r2SCAN on HSE06 geometries run on wurtzite AlN (P63mc), Mg on Al's site next to a vacancy of N, charge +1, spin 1/2, about Cs symmetry, nucleus: Al with 3 N at 1.82 to 1.83 Å, 3.6 Å from the atom with the most spin finished: e²qQ/h of ²⁷Al = 27.0 MHz, atomic spin population (Voronoi partitioning) = 0.093 electrons
DFT-HSE06 run on alpha-aluminium oxide, Cl_O-Cl_O complex, charge +1, spin 1/2, about C1 symmetry, nucleus: Al with 6 O at 1.93 to 2.01 Å, 2.63 Å from the atom with the most spin (remark: this charge is never the stable one) finished: e²qQ/h of ²⁷Al = -3.93 MHz, EFG asymmetry (Vxx − Vyy)/Vzz = 0.10, atomic spin population (Voronoi partitioning) = 0.152 electrons, s contribution to the site's PAW-sphere spin magnetisation = 0.025 electrons, p-orbital spin population in the atom's PAW sphere = 0.029 electrons, Nd↑ − Nd↓ in the atom's PAW sphere = 0.017 electrons